Computed values

Within r²SCAN+rVV10, a surface Pt atom (bonded to 9 Pt, and to 2 C of the adsorbate; 0.2 Å above the adsorbate-free surface's top heavy atom; one of 2 alike) beside the adsorbed product of the step RuCp2 → Ru(C5H5)* + C5H5* on adsorbate-free Pt(111) (surface coverage 0.94 nm⁻²) (remark: the program warned about the relaxation's electronic state; the product may have lower forms) is found to have a shortest bond length Pt-Pt of 2.75 Å, a longest bond length Pt-Pt of 2.94 Å, a shortest bond length Pt-C (to the adsorbate) of 2.18 Å and a longest bond length Pt-C (to the adsorbate) of 2.19 Å.